DFT results

Crystal  Space group  Functional  Remark  Pugh ratio (K/G)  Longitudinal sound velocity [km s⁻¹]  Transverse sound velocity [km s⁻¹]  Average sound velocity [km s⁻¹]  θ_Debye [K]  κL,min [W m⁻¹ K⁻¹]
GePdTe₃  No. 12  r2SCAN+rVV10  -  1.81  2.63  1.48  1.65  158  0.32
Al₆CrTi  No. 123  r2SCAN  metallic, and in good metals electrons carry most of the heat  1.18  8.07  5.09  5.60  675  1.7
Hf2PtP  P21/m  r2SCAN  metallic, and in good metals electrons carry most of the heat  2.08  4.66  2.53  2.82  322  0.79
ZrNbNiSi2  C2/m  r2SCAN  metallic, and in good metals electrons carry most of the heat  1.76  7.04  4.01  4.45  537  1.4
YNi3Pt2  P6/mmm  r2SCAN  metallic, and in good metals electrons carry most of the heat  2.30  4.84  2.54  2.84  341  0.89
CaPdY  No. 12  r2SCAN  metallic, and in good metals electrons carry most of the heat  3.38  3.91  1.80  2.03  195  0.44
CoMg₆MnO₈  No. 123  r2SCAN+U  -  1.46  8.77  5.24  5.80  813  2.4
Cu₄RhY  No. 65  r2SCAN  metallic, and in good metals electrons carry most of the heat  2.36  5.15  2.68  3.00  364  0.97